Computed values

- TlGeF3 in P1: r²SCAN+rVV10 volume 19.3 Å³/atom
- InSbTe2 in R-3m, #166: r²SCAN+rVV10 volume 31.3 Å³/atom
- Mn16O3SF24 in I-42m, #121: r²SCAN+U volume 12.5 Å³/atom
- Ni13Pd2 in P-1, #2: DFT (r2SCAN) volume 11.3 Å³/atom
- Ca3Bi2O in Pbam, #55: DFT (r2SCAN) volume 26.9 Å³/atom
- Sc5In in Cmmm, #65: DFT (r2SCAN) volume 23.9 Å³/atom
- Y4BiS2 in Cmcm, #63: r²SCAN+rVV10 volume 25.0 Å³/atom
- HgSb2 in P-3m1, #164: r²SCAN+rVV10 volume 28.6 Å³/atom